SevenNet-l3i5 (machine-learned potential) gives Zr4O2SbS (space group P-6m2) (remark: doubtful: it relaxed to a cell whose proportions differ from the given one's by over 8%) a volume of 16.2 Å³/atom.